{"compound": "TiTaGe2", "space_group": "Pmmm", "method": "GGA-PBEsol", "density of states N(E) averaged over approximately EF ± 0.2 eV [states/eV per atom]": 0.706, "average Fermi velocity [10⁵ m/s]": 3.948}